crystal  space group  system  method  remark  result  lab value
hexagonal Sc$_{2}$CdN (scandium cadmium nitride)  P6$_{3}$/mmc  -  r2SCAN  -  formation enthalpy -1.17 eV atom⁻¹  -
monoclinic Y$_{3}$Zr$_{4}$N$_{8}$ (yttrium zirconium nitride)  C2/m  -  r2SCAN  -  magnetic moment per atom 0.00 μB per atom  -
GaAl3As4  I-43m  -  r2SCAN  -  magnetic moment per atom 0.00 μB per atom  -
tetragonal TlBO$_{2}$  P4$_{1}$  -  a search for hops corrected in HSE06 (with a learned potential, which alone relaxed some or all structures)  -  lowest barrier to long-range interstitial Cu migration with the HSE06 hybrid functional 0.679 eV  -
monoclinic MgCo$_{2}$(PO$_{4}$)$_{2}$  P2$_{1}$/c  -  r2SCAN  -  incompressibility 87 GPa  -
CuCdAlTe3  Cm  -  r2SCAN+rVV10  -  crystallographic density D$_{x}$ 5.52 g/cm3; energy relative to competing phases 16 meV atom⁻¹; cohesive energy 3.19 eV atom⁻¹  -
trigonal Tl$_{2}$WO$_{4}$ (thallium tungsten oxide)  P$\bar{3}$m1  -  r2SCAN  -  crystallographic density D$_{x}$ 7.79 g/cm3; energy relative to competing phases 10 meV atom⁻¹; cohesive energy 5.11 eV atom⁻¹  Tl2WO4 (hexagonal): density 7.854 g/cm³
AgHg2InS4  I-42m  -  G0W0@r2SCAN (with r2SCAN's spin-orbit coupling added)  -  theoretical G0W0+SOC direct band gap 0.65 eV; theoretical energy difference between the lowest direct and fundamental quasiparticle gaps (G₀W₀ including spin–orbit coupling) 0.00 eV  -
hexagonal Co$_{3}$Si (cobalt silicide)  P6$_{3}$/mmc  (0001)-oriented surface, slab: large  RPBE  -  E$_{ad}$ of N using RPBE -0.07 eV; E$_{ad}$ of O using RPBE 0.01 eV; RPBE adsorption energy difference E$_{ads}$(N) − E$_{ads}$(O) -0.077 eV  -
(100)-oriented orthorhombic Ag$_{2}$SiTe$_{2}$Se surface  Imm2  -  r2SCAN+rVV10  -  specific surface energy 0.22 J m-2  -
triclinic PbCd$_{16}$Be$_{7}$O$_{24}$ (lead cadmium beryllium oxide)  P1  non-spin-polarized  r2SCANh  -  theoretical bandgap energy 1.13 eV  -
cubic Ba$_{3}$BiO (barium bismuth oxide)  Pm$\bar{3}$m  -  r2SCAN  -  modulus of elasticity in shear 23 GPa; elastic modulus 58 GPa  -
(101)-oriented MnP-type MoAs surface  Pnma  -  RPBE  -  E$_{ad}$ of H using RPBE -0.58 eV; E$_{ad}$ of O using RPBE -0.36 eV; RPBE adsorption energy difference E$_{ads}$(H) − E$_{ads}$(O) -0.22 eV  -
rhombohedral Bi$_{4}$TeSe$_{2}$  R$\bar{3}$m  -  r2SCAN+D4  -  mean atomic volume 32.2 A^3/atom  -
(111)-oriented tetragonal Cu-Au-Al compound Cu$_{4}$Au$_{3}$Al surface  P4/mmm  -  r2SCAN  -  specific surface energy 1.26 J m-2  -
rhombohedral Ba$_{3}$TeO$_{6}$  R$\bar{3}$  -  r2SCAN  -  mean atomic volume 17.1 A^3/atom  -
orthorhombic LiSc$_{2}$O$_{3}$ (lithium scandium oxide)  Cmmm  -  r2SCAN+rVV10  -  modulus of elasticity in shear 122 GPa; elastic modulus 298 GPa  -
RaCa7Nb8O24(O2)4  P1  -  r2SCAN  -  crystallographic density D$_{x}$ 4.19 g/cm3; energy relative to competing phases 87 meV atom⁻¹; cohesive energy 6.14 eV atom⁻¹  -
tetragonal HfZr$_{2}$Ni$_{4}$Sb$_{4}$ (hafnium zirconium nickel antimonide)  P$\bar{4}$2m  -  r2SCAN  -  theoretical minimum direct energy gap 1.01 eV  -
BiScO3  R3c  -  r2SCAN  -  theoretical bandgap energy 3.60 eV  -
monoclinic Ba$_{2}$ZnO$_{3}$ (barium zinc oxide)  C2/c  -  r2SCAN  -  crystallographic density D$_{x}$ 6.16 g/cm3; energy relative to competing phases -28 meV atom⁻¹; cohesive energy 4.78 eV atom⁻¹  -
triclinic Fe$_{7}$(BP$_{4}$O$_{16}$)(PO$_{4}$)$_{4}$  P1  -  r2SCAN+U  -  crystallographic density D$_{x}$ 2.63 g/cm3; energy relative to competing phases 38 meV atom⁻¹  -
tetragonal V$_{5}$SiC$_{2}$  I4/mcm  $\mathrm{Va_{C}}^{0}$ center  r2SCAN  -  vacancy-induced change in total magnetic moment 0.00 μ_B  -
hexagonal AlZr$_{6}$N$_{4}$ (aluminum zirconium nitride)  P6$_{3}$/mmc  (0001)-oriented surface  learned potential, on a structure that it relaxed and DFT didn't  -  E$_{ads}$ of CO (MLIP energy and geometry, no DFT relaxation) -3.23 eV  -
(0001)-oriented rhombohedral Mg-Ag-Ga compound Mg$_{3}$Ag$_{4}$Ga surface  R$\bar{3}$m  -  r2SCAN  -  specific surface energy 0.98 J m-2  -
Y3Te2  R-3m  -  r2SCAN  -  formation enthalpy -1.19 eV atom⁻¹  -
fluorite-type PtAl$_{2}$  -  -  r2SCAN+rVV10  -  magnetic moment per atom 0.00 μB per atom  -
B19′ ZrCu martensite  -  -  r2SCAN  -  formation enthalpy -0.13 eV atom⁻¹  -
PbZrO3  Pbam  -  DD-RSH-CAM with spin-orbit coupling  -  theoretical E$_{g}$^dir − E$_{g}$ (DD-RSH-CAM) 0.00 eV  -
tetragonal BaLaO (barium lanthanum oxide)  P4/nmm  -  r2SCAN  the magnetic order is undecided  maximum on-site magnetic moment 0.13 μ_B; μ$_{0M}$ 0.07 T; magnitude of the spin polarisation P at the Fermi energy 15 %  -
monoclinic Fe-Co compound Fe$_{3}$Co$_{7}$  C2/m  isolated Ta impurity  r2SCAN  -  ΔH$_{sol}$(Ta) 0.38 eV; Ta solution enthalpy at saturation 0.79 eV; relaxation volume of the Ta solute 6.4 Å^3  -
tetragonal V$_{3}$B$_{2}$ (vanadium boride)  P4/mbm  -  r2SCAN  -  crystallographic density D$_{x}$ 5.93 g/cm3; energy relative to competing phases -61 meV atom⁻¹; cohesive energy 6.08 eV atom⁻¹; density of states at the Fermi level 0.31 per eV per atom  density 5.75 g/cm³ (tetragonal, theoretical density)